Relaxed structures from a DFT study of Pt at the coincidence interface of Cu(111) with N-terminated WC-type TaN(0001)

They can include metastable forms and reference structures, such as a clean host or a free molecule. Learned potentials proposed many of the starting structures, and made any amorphous part.

A slab (Cu84N36PtTa27), relaxed in r2SCAN with the first 30 atoms held:
148
Lattice="7.5849 4.3791 0 -7.5849 4.3791 0 0 0 35.15" pbc="T T F"
Ta 0.838 1.462 13.418
Ta -1.683 2.925 13.418
Ta 3.374 2.925 13.418
Ta -4.218 4.389 13.418
Ta 0.839 4.39 13.418
Ta 5.895 4.39 13.418
Ta -1.69 5.841 13.418
Ta 3.366 5.841 13.418
Ta 0.846 7.304 13.418
N -3.373 2.926 14.565
N 1.684 2.925 14.565
N -0.845 7.305 14.565
N -0.845 1.466 14.683
N -5.901 4.385 14.675
N -0.845 4.385 14.675
N 4.212 4.385 14.675
N -3.373 5.845 14.683
N 1.684 5.845 14.683
Cu 0.448 0.782 16.236
Cu -0.899 2.927 16.236
Cu 4.157 2.927 16.236
Cu -4.612 5.067 16.236
Cu 0.445 5.067 16.236
Cu 5.502 5.067 16.236
Cu -2.08 5.161 16.236
Cu 2.977 5.161 16.236
Cu 1.629 7.306 16.236
Cu -3.373 2.926 16.441
Cu 1.684 2.925 16.441
Cu -0.845 7.305 16.441
Pt -1.683 2.924 5.088
N -0.861 1.499 6.455
N -3.336 2.924 6.455
N 1.654 2.925 6.47
N -5.901 4.382 6.475
N -0.86 4.351 6.455
N 4.229 4.411 6.469
N -3.356 5.817 6.47
N 1.684 5.847 6.475
N -0.84 7.304 6.476
Ta 0.854 1.467 7.542
Ta 3.369 2.926 7.506
Ta -4.219 4.397 7.543
Ta 0.854 4.384 7.541
Ta 5.89 4.376 7.542
Ta 3.366 5.833 7.542
Ta -1.696 5.854 7.542
Ta 0.841 7.305 7.492
Ta -1.688 2.926 7.704
N -0.847 1.469 9.101
N -3.369 2.926 9.102
N 1.683 2.926 9.101
N -5.897 4.394 9.097
N -0.847 4.382 9.101
N 4.212 4.386 9.101
N -3.373 5.844 9.101
N 1.688 5.838 9.097
N -0.854 7.305 9.097
Ta 0.843 1.466 10.507
Ta -1.688 2.926 10.538
Ta 3.369 2.926 10.499
Ta -4.217 4.387 10.507
Ta 0.843 4.386 10.507
Ta 5.897 4.383 10.507
Ta -1.688 5.847 10.507
Ta 3.368 5.844 10.507
Ta 0.84 7.305 10.498
N -0.842 1.461 11.936
N -3.379 2.926 11.929
N 1.684 2.926 11.921
N -5.902 4.384 11.926
N -0.842 4.39 11.935
N 4.212 4.385 11.926
N -3.373 5.845 11.927
N 1.683 5.847 11.927
N -0.843 7.305 11.921
Cu -5.901 4.385 18.298
Cu -0.844 4.385 18.298
Cu 4.212 4.385 18.298
Cu -2.102 2.176 18.366
Cu 0.399 2.201 18.366
Cu 2.954 2.175 18.366
Cu -3.357 4.401 18.365
Cu 1.699 4.401 18.365
Cu 6.756 4.402 18.365
Cu -2.129 6.58 18.366
Cu 0.426 6.555 18.366
Cu 2.927 6.58 18.365
Cu -0.844 1.467 20.435
Cu 1.682 1.459 20.411
Cu -4.64 3.661 20.411
Cu -2.1 3.657 20.411
Cu 0.416 3.661 20.411
Cu 2.956 3.657 20.411
Cu 5.473 3.661 20.411
Cu -3.372 5.846 20.435
Cu -0.847 5.838 20.411
Cu 1.684 5.846 20.435
Cu 4.21 5.838 20.411
Cu 0.428 8.036 20.411
Cu 0.423 0.737 22.486
Cu -3.369 2.927 22.474
Cu -0.841 2.929 22.486
Cu 1.687 2.927 22.474
Cu 4.215 2.929 22.486
Cu -4.636 5.116 22.487
Cu -2.105 5.116 22.486
Cu 0.421 5.116 22.486
Cu 2.952 5.116 22.486
Cu 5.478 5.116 22.487
Cu -0.841 7.306 22.474
Cu 1.687 7.309 22.486
Cu -2.105 2.198 24.548
Cu 0.425 2.199 24.549
Cu 2.951 2.198 24.548
Cu -3.369 4.387 24.549
Cu 1.688 4.387 24.549
Cu 6.744 4.387 24.549
Cu -2.103 6.578 24.549
Cu 0.423 6.578 24.548
Cu 2.953 6.578 24.549
Cu -5.897 4.388 24.551
Cu -0.841 4.388 24.551
Cu 4.216 4.388 24.551
Cu -0.838 1.47 26.608
Cu 1.69 1.47 26.609
Cu -4.63 3.659 26.609
Cu -2.102 3.659 26.609
Cu 0.426 3.659 26.609
Cu 2.954 3.659 26.609
Cu 5.483 3.659 26.609
Cu -3.366 5.849 26.608
Cu -0.838 5.849 26.609
Cu 1.69 5.849 26.608
Cu 4.218 5.849 26.609
Cu 0.426 8.038 26.609
Cu 0.425 0.739 28.65
Cu -3.367 2.929 28.65
Cu -0.839 2.929 28.651
Cu 1.69 2.929 28.65
Cu 4.218 2.929 28.651
Cu -4.632 5.118 28.651
Cu -2.103 5.118 28.65
Cu 0.425 5.118 28.651
Cu 2.953 5.118 28.65
Cu 5.482 5.118 28.651
Cu -0.839 7.308 28.65
Cu 1.689 7.308 28.651

A slab (Cu84N36PtTa27), relaxed in r2SCAN with the first 30 atoms held:
148
Lattice="7.5849 4.3791 0 -7.5849 4.3791 0 0 0 35.15" pbc="T T F"
Ta 0.838 1.462 13.418
Ta -1.683 2.925 13.418
Ta 3.374 2.925 13.418
Ta -4.218 4.389 13.418
Ta 0.839 4.39 13.418
Ta 5.895 4.39 13.418
Ta -1.69 5.841 13.418
Ta 3.366 5.841 13.418
Ta 0.846 7.304 13.418
N -3.373 2.926 14.565
N 1.684 2.925 14.565
N -0.845 7.305 14.565
N -0.845 1.466 14.683
N -5.901 4.385 14.675
N -0.845 4.385 14.675
N 4.212 4.385 14.675
N -3.373 5.845 14.683
N 1.684 5.845 14.683
Cu 0.448 0.782 16.236
Cu -0.899 2.927 16.236
Cu 4.157 2.927 16.236
Cu -4.612 5.067 16.236
Cu 0.445 5.067 16.236
Cu 5.502 5.067 16.236
Cu -2.08 5.161 16.236
Cu 2.977 5.161 16.236
Cu 1.629 7.306 16.236
Cu -3.373 2.926 16.441
Cu 1.684 2.925 16.441
Cu -0.845 7.305 16.441
Pt 0.844 7.303 5.088
N -0.829 1.438 6.469
N -3.404 2.925 6.469
N 1.687 2.925 6.476
N -5.918 4.352 6.455
N -0.829 4.412 6.469
N 4.211 4.382 6.475
N -3.374 5.847 6.475
N 1.666 5.877 6.455
N -0.808 7.303 6.455
Ta 0.832 1.475 7.543
Ta -1.687 2.926 7.505
Ta 3.369 2.926 7.492
Ta -4.203 4.384 7.541
Ta 0.832 4.376 7.543
Ta 5.894 4.397 7.543
Ta -1.691 5.834 7.542
Ta 3.382 5.847 7.542
Ta 0.84 7.305 7.704
N -0.844 1.465 9.102
N -3.374 2.926 9.101
N 1.674 2.926 9.097
N -5.903 4.383 9.102
N -0.844 4.386 9.102
N 4.216 4.394 9.097
N -3.369 5.838 9.097
N 1.682 5.848 9.102
N -0.841 7.305 9.102
Ta 0.841 1.468 10.507
Ta -1.688 2.926 10.499
Ta 3.369 2.926 10.498
Ta -4.214 4.386 10.507
Ta 0.84 4.383 10.507
Ta 5.896 4.386 10.507
Ta -1.689 5.844 10.507
Ta 3.371 5.845 10.507
Ta 0.841 7.305 10.538
N -0.845 1.466 11.927
N -3.373 2.926 11.921
N 1.685 2.926 11.921
N -5.898 4.39 11.935
N -0.845 4.385 11.926
N 4.211 4.384 11.926
N -3.374 5.847 11.927
N 1.686 5.84 11.936
N -0.851 7.305 11.929
Cu -5.901 4.385 18.298
Cu -0.845 4.385 18.298
Cu 4.212 4.385 18.298
Cu -2.102 2.175 18.366
Cu 0.399 2.2 18.366
Cu 2.954 2.175 18.366
Cu -3.358 4.401 18.365
Cu 1.699 4.401 18.365
Cu 6.755 4.401 18.365
Cu -2.13 6.58 18.366
Cu 0.426 6.554 18.365
Cu 2.927 6.58 18.366
Cu -0.844 1.467 20.435
Cu 1.681 1.458 20.411
Cu -4.64 3.661 20.411
Cu -2.101 3.657 20.411
Cu 0.416 3.661 20.411
Cu 2.956 3.657 20.411
Cu 5.473 3.661 20.411
Cu -3.373 5.846 20.435
Cu -0.847 5.838 20.411
Cu 1.684 5.846 20.435
Cu 4.21 5.838 20.411
Cu 0.427 8.036 20.411
Cu 0.423 0.736 22.486
Cu -3.37 2.926 22.473
Cu -0.842 2.929 22.486
Cu 1.687 2.926 22.473
Cu 4.215 2.929 22.486
Cu -4.636 5.115 22.486
Cu -2.105 5.115 22.486
Cu 0.421 5.115 22.486
Cu 2.951 5.115 22.486
Cu 5.477 5.115 22.486
Cu -0.842 7.306 22.474
Cu 1.687 7.308 22.486
Cu -2.106 2.198 24.548
Cu 0.424 2.198 24.548
Cu 2.951 2.197 24.548
Cu -3.369 4.386 24.548
Cu 1.687 4.386 24.548
Cu 6.744 4.386 24.548
Cu -2.104 6.577 24.548
Cu 0.423 6.577 24.548
Cu 2.953 6.577 24.548
Cu -5.898 4.387 24.551
Cu -0.841 4.387 24.551
Cu 4.215 4.387 24.551
Cu -0.838 1.469 26.608
Cu 1.69 1.468 26.609
Cu -4.631 3.658 26.609
Cu -2.103 3.658 26.609
Cu 0.426 3.658 26.609
Cu 2.954 3.658 26.609
Cu 5.482 3.658 26.609
Cu -3.367 5.848 26.608
Cu -0.838 5.848 26.609
Cu 1.69 5.848 26.608
Cu 4.218 5.848 26.609
Cu 0.426 8.037 26.609
Cu 0.425 0.738 28.65
Cu -3.367 2.928 28.65
Cu -0.839 2.928 28.65
Cu 1.69 2.928 28.65
Cu 4.217 2.928 28.65
Cu -4.632 5.117 28.65
Cu -2.103 5.117 28.65
Cu 0.425 5.117 28.65
Cu 2.953 5.117 28.65
Cu 5.482 5.117 28.65
Cu -0.839 7.307 28.65
Cu 1.689 7.307 28.65

A slab (Cu84N36PtTa27), relaxed in r2SCAN with the first 30 atoms held:
148
Lattice="7.5849 4.3791 0 -7.5849 4.3791 0 0 0 35.15" pbc="T T F"
Ta 0.838 1.462 13.418
Ta -1.683 2.925 13.418
Ta 3.374 2.925 13.418
Ta -4.218 4.389 13.418
Ta 0.839 4.39 13.418
Ta 5.895 4.39 13.418
Ta -1.69 5.841 13.418
Ta 3.366 5.841 13.418
Ta 0.846 7.304 13.418
N -3.373 2.926 14.565
N 1.684 2.925 14.565
N -0.845 7.305 14.565
N -0.845 1.466 14.683
N -5.901 4.385 14.675
N -0.845 4.385 14.675
N 4.212 4.385 14.675
N -3.373 5.845 14.683
N 1.684 5.845 14.683
Cu 0.448 0.782 16.236
Cu -0.899 2.927 16.236
Cu 4.157 2.927 16.236
Cu -4.612 5.067 16.236
Cu 0.445 5.067 16.236
Cu 5.502 5.067 16.236
Cu -2.08 5.161 16.236
Cu 2.977 5.161 16.236
Cu 1.629 7.306 16.236
Cu -3.373 2.926 16.441
Cu 1.684 2.925 16.441
Cu -0.845 7.305 16.441
Pt -0.002 0.005 5.328
N -0.875 1.518 6.456
N -3.384 2.905 6.469
N 1.683 2.921 6.482
N -5.84 4.384 6.455
N -0.822 4.384 6.469
N 4.216 4.384 6.482
N 1.683 5.846 6.482
N -3.383 5.863 6.469
N -0.874 7.251 6.456
Ta 3.369 2.925 7.491
Ta -1.71 2.965 7.541
Ta -4.171 4.385 7.541
Ta 0.841 4.385 7.491
Ta -1.71 5.806 7.541
Ta 3.369 5.845 7.491
Ta 0.828 1.443 7.616
Ta 5.923 4.385 7.616
Ta 0.828 7.327 7.617
N -0.842 1.461 9.102
N -3.369 2.933 9.106
N 1.679 2.919 9.094
N -5.907 4.386 9.102
N -0.853 4.386 9.106
N 4.22 4.386 9.094
N -3.369 5.839 9.106
N 1.679 5.853 9.094
N -0.842 7.31 9.103
Ta 0.842 1.467 10.519
Ta -1.688 2.926 10.508
Ta 3.369 2.926 10.499
Ta -4.216 4.385 10.508
Ta 0.841 4.385 10.499
Ta 5.896 4.385 10.519
Ta -1.687 5.846 10.508
Ta 3.369 5.845 10.499
Ta 0.841 7.304 10.519
N -0.845 1.467 11.934
N -3.374 2.924 11.921
N 1.686 2.929 11.923
N -5.9 4.385 11.933
N -0.843 4.385 11.926
N 4.208 4.385 11.928
N -3.374 5.847 11.927
N 1.685 5.842 11.929
N -0.845 7.304 11.928
Cu -5.902 4.384 18.298
Cu -0.845 4.384 18.298
Cu 4.211 4.384 18.298
Cu -2.103 2.175 18.366
Cu 0.398 2.2 18.365
Cu 2.954 2.174 18.366
Cu -3.358 4.401 18.365
Cu 1.698 4.4 18.365
Cu 6.755 4.401 18.366
Cu -2.13 6.579 18.365
Cu 0.425 6.554 18.366
Cu 2.926 6.579 18.365
Cu -0.846 1.465 20.435
Cu 1.68 1.457 20.412
Cu -4.642 3.659 20.411
Cu -2.102 3.655 20.411
Cu 0.415 3.66 20.411
Cu 2.954 3.655 20.411
Cu 5.471 3.659 20.411
Cu -3.374 5.844 20.435
Cu -0.848 5.836 20.411
Cu 1.683 5.844 20.435
Cu 4.208 5.836 20.411
Cu 0.426 8.035 20.411
Cu 0.421 0.734 22.487
Cu -3.372 2.925 22.474
Cu -0.844 2.927 22.486
Cu 1.684 2.925 22.474
Cu 4.213 2.927 22.486
Cu -4.638 5.114 22.487
Cu -2.107 5.114 22.487
Cu 0.418 5.114 22.487
Cu 2.949 5.114 22.487
Cu 5.475 5.114 22.487
Cu -0.844 7.304 22.474
Cu 1.684 7.306 22.486
Cu -2.109 2.195 24.549
Cu 0.421 2.196 24.549
Cu 2.948 2.195 24.549
Cu -3.372 4.384 24.549
Cu 1.685 4.384 24.549
Cu 6.741 4.384 24.549
Cu -2.107 6.575 24.549
Cu 0.42 6.575 24.549
Cu 2.95 6.575 24.549
Cu -5.901 4.385 24.551
Cu -0.844 4.385 24.551
Cu 4.213 4.385 24.551
Cu -0.842 1.466 26.608
Cu 1.686 1.466 26.609
Cu -4.634 3.656 26.61
Cu -2.106 3.656 26.609
Cu 0.422 3.656 26.61
Cu 2.951 3.656 26.609
Cu 5.479 3.656 26.61
Cu -3.37 5.846 26.608
Cu -0.842 5.845 26.609
Cu 1.687 5.846 26.608
Cu 4.215 5.845 26.609
Cu 0.422 8.035 26.609
Cu 0.421 0.736 28.651
Cu -3.371 2.925 28.651
Cu -0.843 2.925 28.651
Cu 1.686 2.925 28.651
Cu 4.214 2.925 28.651
Cu -4.635 5.114 28.651
Cu -2.107 5.115 28.651
Cu 0.421 5.114 28.651
Cu 2.95 5.115 28.651
Cu 5.478 5.114 28.651
Cu -0.843 7.304 28.651
Cu 1.685 7.304 28.651

A slab (Cu84N36PtTa27), relaxed in r2SCAN with the first 30 atoms held:
148
Lattice="7.5849 4.3791 0 -7.5849 4.3791 0 0 0 35.15" pbc="T T F"
Ta 0.838 1.462 13.418
Ta -1.683 2.925 13.418
Ta 3.374 2.925 13.418
Ta -4.218 4.389 13.418
Ta 0.839 4.39 13.418
Ta 5.895 4.39 13.418
Ta -1.69 5.841 13.418
Ta 3.366 5.841 13.418
Ta 0.846 7.304 13.418
N -3.373 2.926 14.565
N 1.684 2.925 14.565
N -0.845 7.305 14.565
N -0.845 1.466 14.683
N -5.901 4.385 14.675
N -0.845 4.385 14.675
N 4.212 4.385 14.675
N -3.373 5.845 14.683
N 1.684 5.845 14.683
Cu 0.448 0.782 16.236
Cu -0.899 2.927 16.236
Cu 4.157 2.927 16.236
Cu -4.612 5.067 16.236
Cu 0.445 5.067 16.236
Cu 5.502 5.067 16.236
Cu -2.08 5.161 16.236
Cu 2.977 5.161 16.236
Cu 1.629 7.306 16.236
Cu -3.373 2.926 16.441
Cu 1.684 2.925 16.441
Cu -0.845 7.305 16.441
Pt -1.688 2.92 3.233
Ta -1.689 2.926 5.518
N -0.823 1.428 6.402
N -3.419 2.926 6.401
N -0.823 4.425 6.401
N 1.664 2.926 6.511
N 4.22 4.402 6.511
N -3.364 5.829 6.511
N -5.863 4.453 6.584
N 1.722 5.778 6.584
N -0.923 7.305 6.584
Ta 3.368 2.926 7.46
Ta 0.763 1.457 7.584
Ta -4.186 4.315 7.584
Ta 0.763 4.394 7.584
Ta 5.943 4.448 7.585
Ta -1.642 5.783 7.584
Ta 3.399 5.917 7.584
Ta 0.84 7.306 7.609
N -0.79 1.371 9.143
N -3.484 2.926 9.142
N 1.672 2.926 9.086
N -5.912 4.369 9.14
N 4.217 4.395 9.086
N -0.79 4.481 9.142
N -3.368 5.837 9.086
N 1.674 5.862 9.139
N -0.826 7.306 9.14
Ta -1.688 2.926 10.398
Ta 0.841 1.459 10.522
Ta 3.368 2.926 10.501
Ta -4.222 4.382 10.522
Ta 0.841 4.393 10.522
Ta 5.903 4.382 10.522
Ta -1.682 5.849 10.522
Ta 3.363 5.849 10.522
Ta 0.84 7.305 10.548
N -0.85 1.475 11.92
N -3.362 2.926 11.914
N 1.692 2.926 11.932
N -5.899 4.389 11.948
N -0.85 4.377 11.919
N 4.208 4.379 11.936
N 1.686 5.841 11.949
N -3.377 5.852 11.937
N -0.849 7.305 11.944
Cu -5.904 4.384 18.299
Cu -0.848 4.384 18.298
Cu 4.209 4.384 18.299
Cu -2.105 2.175 18.366
Cu 0.396 2.2 18.365
Cu 2.951 2.175 18.367
Cu -3.361 4.401 18.366
Cu 1.696 4.4 18.366
Cu 6.752 4.4 18.366
Cu -2.133 6.579 18.365
Cu 0.423 6.554 18.366
Cu 2.924 6.579 18.365
Cu -0.85 1.465 20.435
Cu 1.676 1.457 20.412
Cu -4.646 3.66 20.412
Cu -2.107 3.656 20.412
Cu 0.41 3.66 20.412
Cu 2.95 3.656 20.412
Cu 5.467 3.66 20.412
Cu -3.378 5.844 20.435
Cu -0.853 5.836 20.412
Cu 1.679 5.844 20.435
Cu 4.204 5.836 20.412
Cu 0.422 8.035 20.412
Cu 0.415 0.735 22.487
Cu -3.378 2.925 22.474
Cu -0.85 2.927 22.487
Cu 1.678 2.925 22.474
Cu 4.207 2.927 22.487
Cu -4.644 5.114 22.487
Cu -2.114 5.114 22.487
Cu 0.412 5.114 22.487
Cu 2.943 5.114 22.487
Cu 5.469 5.114 22.487
Cu -0.85 7.304 22.474
Cu 1.679 7.306 22.487
Cu -2.116 2.195 24.549
Cu 0.414 2.196 24.549
Cu 2.941 2.195 24.549
Cu -3.379 4.384 24.549
Cu 1.677 4.384 24.549
Cu 6.734 4.384 24.549
Cu -2.114 6.575 24.549
Cu 0.412 6.575 24.549
Cu 2.942 6.575 24.549
Cu -5.908 4.385 24.551
Cu -0.851 4.385 24.551
Cu 4.205 4.385 24.551
Cu -0.85 1.466 26.608
Cu 1.678 1.466 26.609
Cu -4.642 3.656 26.61
Cu -2.114 3.656 26.61
Cu 0.414 3.656 26.61
Cu 2.942 3.656 26.609
Cu 5.471 3.656 26.61
Cu -3.378 5.846 26.608
Cu -0.85 5.845 26.61
Cu 1.678 5.846 26.608
Cu 4.206 5.845 26.61
Cu 0.414 8.035 26.609
Cu 0.413 0.736 28.651
Cu -3.38 2.925 28.651
Cu -0.852 2.925 28.651
Cu 1.677 2.925 28.651
Cu 4.205 2.925 28.651
Cu -4.644 5.115 28.651
Cu -2.116 5.115 28.651
Cu 0.412 5.115 28.651
Cu 2.941 5.115 28.651
Cu 5.469 5.115 28.651
Cu -0.851 7.304 28.651
Cu 1.677 7.305 28.651
